crystal  symmetry  theory  remark  result
trigonal Bi4GeTe7  P-3m1  r2SCAN + spin-orbit coupling  The undoped crystal's own electrons and holes change the coefficient by 10 μV/K or more up to 10¹⁹ per cm³ at 300 K, up to 10²⁰ at 600 K and up to 10²⁰ at 900 K, and the second set's often at heavier doping and lower temperature too. Those values hang on the gap, and on giving electrons and holes the same relaxation time. r2SCAN can close a real gap. HSE06 gives these bands a gap of 0.01 eV  undoped thermopower at 300 K with ∇T along a -6 uV/K; undoped thermopower at 600 K with ∇T along a 6 uV/K; undoped thermopower at 900 K with ∇T along a -16 uV/K; thermopower S (undoped, c direction, 300 K) 229 uV/K; thermopower S (undoped, c direction, 600 K) 274 uV/K
monoclinic lanthanum niobium oxide (LaNb7O12)  P2_1/c  r2SCAN + spin-orbit coupling  The undoped crystal's own electrons and holes change the coefficient by 10 μV/K or more up to 10¹⁹ per cm³ at 600 K and up to 10²⁰ at 900 K, and the second set's often at heavier doping and lower temperature too. Those values hang on the gap, and on giving electrons and holes the same relaxation time. r2SCAN usually makes a gap too narrow  thermopower S at 300 K (undoped, direction of third-highest electrical conductivity) -57 uV/K; thermopower S at 600 K (undoped, direction of third-highest electrical conductivity) -199 uV/K; thermopower S at 900 K (undoped, direction of third-highest electrical conductivity) -142 uV/K
trigonal AsTe  P-3m1  r2SCAN + spin-orbit coupling  The undoped crystal's own electrons and holes change the coefficient by 10 μV/K or more up to 10¹⁹ per cm³ at 300 K, up to 10²⁰ at 600 K and up to 10²⁰ at 900 K, and the second set's often at heavier doping and lower temperature too. Those values, of which some even have their sign reversed, hang on the overlap, and on giving electrons and holes the same relaxation time. r2SCAN can close a real gap  undoped thermopower at 300 K with ∇T along a -38 uV/K; undoped thermopower at 600 K with ∇T along a -26 uV/K; undoped thermopower at 900 K with ∇T along a -40 uV/K; thermopower S (undoped, c direction, 300 K) -55 uV/K; thermopower S (undoped, c direction, 600 K) -13 uV/K
Sr3Ti2O5F4  I4/mmm  r2SCAN + spin-orbit coupling  -  Seebeck coefficient S of the undoped material at 900 K -198 uV/K
tetragonal Nb-Co-Ga-Bi compound Nb2Co2GaBi  I-42d  HSE06 + spin-orbit coupling  -  Seebeck coefficient S of the undoped material at 600 K -95 uV/K; Seebeck coefficient S of the undoped material at 900 K -234 uV/K
monoclinic AuSb2S2  P2_1/m  r2SCAN + spin-orbit coupling  The undoped crystal's own electrons and holes change the coefficient by 10 μV/K or more up to 10²¹ per cm³ at 300 K, up to 10²¹ at 600 K and up to 10²¹ at 900 K, and the second set's often at heavier doping and lower temperature too. Those values hang on the overlap, and on giving electrons and holes the same relaxation time. r2SCAN can close a real gap. HSE06 gives these bands no gap  Seebeck coefficient S of the undoped material at 300 K 2 uV/K; Seebeck coefficient S of the undoped material at 600 K 4 uV/K; Seebeck coefficient S of the undoped material at 900 K 5 uV/K
Ag2ZnSnTeS3  Cm  r2SCAN + spin-orbit coupling  The undoped crystal's own electrons and holes change the coefficient by 10 μV/K or more up to 10¹⁹ per cm³ at 600 K and up to 10²⁰ at 900 K, and the second set's often at heavier doping and lower temperature too. Those values, of which some even have their sign reversed, hang on the gap, and on giving electrons and holes the same relaxation time. r2SCAN usually makes a gap too narrow. HSE06 gives these bands a gap of 0.89 eV  Seebeck coefficient α (undoped, direction of maximum σ, T = 300 K) -90 uV/K
Pt4SeS3  P-4m2  HSE06 + spin-orbit coupling  -  undoped thermopower at 600 K with ∇T along a 49 uV/K; thermopower S (undoped, c direction, 600 K) -970 uV/K
fibrous red P  P-1  r2SCAN + spin-orbit coupling  -  Seebeck coefficient α (undoped, direction of maximum σ, T = 900 K) -458 uV/K; thermopower S at 900 K (undoped, direction of third-highest electrical conductivity) 542 uV/K
triclinic RbSb2Se4  P-1  r2SCAN + spin-orbit coupling  The undoped crystal's own electrons and holes change the coefficient by 10 μV/K or more up to 10¹⁸ per cm³ at 900 K, and the second set's often at heavier doping and lower temperature too. Those values hang on the gap, and on giving electrons and holes the same relaxation time. r2SCAN usually makes a gap too narrow. HSE06 gives these bands a gap of 1.56 eV  Seebeck coefficient S of the undoped material at 600 K -141 uV/K; Seebeck coefficient S of the undoped material at 900 K -97 uV/K
Bi3AsSe3  P21/m  HSE06 + spin-orbit coupling  -  Seebeck coefficient S of the undoped material at 900 K -44 uV/K
orthorhombic Sn2O(CN2)  Pccn  HSE06 + spin-orbit coupling  -  Seebeck coefficient S of the undoped material at 900 K -105 uV/K
hexagonal K-Tl compound KTl  P6_3/mmc  r2SCAN + spin-orbit coupling  The undoped crystal's own electrons and holes change the coefficient by 10 μV/K or more up to 10²⁰ per cm³ at 300 K, up to 10²⁰ at 600 K and up to 10²⁰ at 900 K, and the second set's often at heavier doping and lower temperature too. Those values, of which some even have their sign reversed, hang on the overlap, and on giving electrons and holes the same relaxation time. r2SCAN can close a real gap  Seebeck coefficient S of the undoped material at 900 K -1 uV/K
AgCuCdSnSe4  I-4  HSE06 + spin-orbit coupling  -  undoped thermopower at 300 K with ∇T along a -709 uV/K; undoped thermopower at 600 K with ∇T along a -362 uV/K; undoped thermopower at 900 K with ∇T along a -237 uV/K; thermopower S (undoped, c direction, 300 K) -744 uV/K; thermopower S (undoped, c direction, 600 K) -355 uV/K; thermopower S (undoped, c direction, 900 K) -222 uV/K
monoclinic iron tantalum sulfide (FeTa2S6)  Cm  HSE06 + spin-orbit coupling  -  Seebeck coefficient S of the undoped material at 900 K -220 uV/K
monoclinic calcium copper scandium telluride (CaCuScTe3)  P2_1/m  r2SCAN + spin-orbit coupling  The undoped crystal's own electrons and holes change the coefficient by 10 μV/K or more up to 10¹⁹ per cm³ at 600 K and up to 10²⁰ at 900 K, and the second set's often at heavier doping and lower temperature too. Those values, of which some even have their sign reversed, hang on the gap, and on giving electrons and holes the same relaxation time. r2SCAN usually makes a gap too narrow. HSE06 gives these bands a gap of 0.70 eV  Seebeck coefficient S of the undoped material at 300 K 12 uV/K
rhombohedral CdIn4Sb4Se  R3m  r2SCAN + spin-orbit coupling  The undoped crystal's own electrons and holes change the coefficient by 10 μV/K or more up to 10¹⁸ per cm³ at 300 K, up to 10¹⁹ at 600 K and up to 10²⁰ at 900 K, and the second set's often at heavier doping and lower temperature too. Those values, of which some even have their sign reversed, hang on the gap, and on giving electrons and holes the same relaxation time. r2SCAN can close a real gap. HSE06 gives these bands a gap of 0.09 eV  thermopower S (undoped, c direction, 300 K) -110 uV/K; thermopower S (undoped, c direction, 600 K) -138 uV/K; thermopower S (undoped, c direction, 900 K) -146 uV/K
AuInS2  P63/mmc  HSE06 + spin-orbit coupling  -  Seebeck coefficient S of the undoped material at 900 K -442 uV/K
tetragonal LaTeCl  P4/nmm  r2SCAN + spin-orbit coupling  The undoped crystal's own electrons and holes change the coefficient by 10 μV/K or more up to 10¹⁹ per cm³ at 900 K, and the second set's often at heavier doping and lower temperature too. Those values hang on the gap, and on giving electrons and holes the same relaxation time. r2SCAN usually makes a gap too narrow. HSE06 gives these bands a gap of 0.89 eV  undoped thermopower at 300 K with ∇T along a -480 uV/K; thermopower S (undoped, c direction, 300 K) 226 uV/K
orthorhombic lead oxide (PbO)  Pnma  r2SCAN + spin-orbit coupling  -  Seebeck coefficient S of the undoped material at 900 K -858 uV/K
hexagonal strontium copper zinc phosphide (Sr2CuZn2P3)  P6_3/mmc  HSE06 + spin-orbit coupling  -  thermopower S (undoped, c direction, 600 K) -751 uV/K
orthorhombic hafnium copper germanide (Hf2CuGe4)  Cmcm  r2SCAN + spin-orbit coupling  The undoped crystal's own electrons and holes change the coefficient by 10 μV/K or more up to 10²¹ per cm³ at 300 K, up to 10²¹ at 600 K and up to 10²¹ at 900 K, and the second set's often at heavier doping and lower temperature too. Those values hang on the overlap, and on giving electrons and holes the same relaxation time  thermopower S (undoped, c direction, 300 K) 5 uV/K; thermopower S (undoped, c direction, 600 K) 7 uV/K; thermopower S (undoped, c direction, 900 K) 7 uV/K
tetragonal calcium copper nitride (CaCuN)  P4_2/mmc  HSE06 + spin-orbit coupling  -  undoped thermopower at 900 K with ∇T along a -434 uV/K; thermopower S (undoped, c direction, 900 K) -764 uV/K
tetragonal copper zinc tin sulfide (Cu2ZnSnS4)  P-42c  HSE06 + spin-orbit coupling  -  undoped thermopower at 600 K with ∇T along a -614 uV/K; thermopower S (undoped, c direction, 600 K) -590 uV/K
hexagonal Sr5P3F  P6_3/mcm  HSE06 + spin-orbit coupling  -  undoped thermopower at 900 K with ∇T along a 518 uV/K; thermopower S (undoped, c direction, 900 K) 473 uV/K
monoclinic yttrium copper magnesium telluride (YCuMgTe3)  P2_1/m  r2SCAN + spin-orbit coupling  The undoped crystal's own electrons and holes change the coefficient by 10 μV/K or more up to 10¹⁸ per cm³ at 600 K and up to 10¹⁹ at 900 K, and the second set's often at heavier doping and lower temperature too. Those values hang on the gap, and on giving electrons and holes the same relaxation time. r2SCAN usually makes a gap too narrow. HSE06 gives these bands a gap of 0.88 eV  thermopower S at 900 K (undoped, direction of third-highest electrical conductivity) -8 uV/K
rhombohedral HgInPSe  R3m  HSE06 + spin-orbit coupling  -  Seebeck coefficient S of the undoped material at 300 K -707 uV/K; Seebeck coefficient S of the undoped material at 600 K -370 uV/K; Seebeck coefficient S of the undoped material at 900 K -242 uV/K
triclinic TeSe  P1  HSE06 + spin-orbit coupling  -  Seebeck coefficient α (undoped, direction of maximum σ, T = 600 K) 61 uV/K; undoped Seebeck coefficient along the second-best conducting direction at 900 K 23 uV/K; thermopower S at 900 K (undoped, direction of third-highest electrical conductivity) -31 uV/K
Ta2NiSe7  C2/m  HSE06 + spin-orbit coupling  -  Seebeck coefficient α (undoped, direction of maximum σ, T = 300 K) -19 uV/K; undoped Seebeck coefficient along the second-best conducting direction at 300 K 20 uV/K
hexagonal AgBiSeS  P6_3mc  r2SCAN + spin-orbit coupling  The undoped crystal's own electrons and holes change the coefficient by 10 μV/K or more up to 10¹⁹ per cm³ at 600 K and up to 10²⁰ at 900 K, and the second set's often at heavier doping and lower temperature too. Those values, of which some even have their sign reversed, hang on the gap, and on giving electrons and holes the same relaxation time. r2SCAN usually makes a gap too narrow. HSE06 gives these bands a gap of 0.85 eV  undoped thermopower at 300 K with ∇T along a -790 uV/K; thermopower S (undoped, c direction, 300 K) 358 uV/K
orthorhombic strontium calcium zinc antimonide (SrCaZnSb2)  Cmc2_1  HSE06 + spin-orbit coupling  -  Seebeck coefficient S of the undoped material at 300 K -15 uV/K
tetragonal silver tin fluoride (Ag2SnF6)  P4_2/mnm  r2SCAN + spin-orbit coupling  The undoped crystal's own electrons and holes change the coefficient by 10 μV/K or more up to 10¹⁸ per cm³ at 900 K, and the second set's often at heavier doping and lower temperature too. Those values hang on the gap, and on giving electrons and holes the same relaxation time. r2SCAN usually makes a gap too narrow. HSE06 gives these bands a gap of 3.17 eV; The holes are so heavy that they may hop rather than move in bands, which the calculation assumes  undoped thermopower at 900 K with ∇T along a -828 uV/K; thermopower S (undoped, c direction, 900 K) -910 uV/K